First-principles data

The band of the Si-O stretch of O bonded to Hf and Si (mixed with the Hf-O stretch of O bonded to Hf and Si; one mode per cell) at the reacting site before the step O-HfCl3* + H → O-HfCl2* + HCl (earlier: HfCl4 binds at O-H and loses Cl as HCl) on α-cristobalite SiO2(101) with 4.9 single silanols per nm² (1.6 nm² cell) was studied in r²SCAN+rVV10 (remark: not checked against measurements), where its surface-normal component of the infrared intensity per cell equals 320 km/mol.